Calculated properties

With r2SCAN, we obtain for diffusion of Ta along the (11$\bar{2}$3)[1$\bar{1}$00] symmetric tilt GB in hcp Ru (remark: this method missed its lab check) a migration energy of the Ta–vacancy pair on Ru sites along [1$\bar{1}$00] of 1.74 eV and a migration energy of the Ta–vacancy pair on Ru sites along [11$\bar{2}$$\bar{2}$] of 1.74 eV.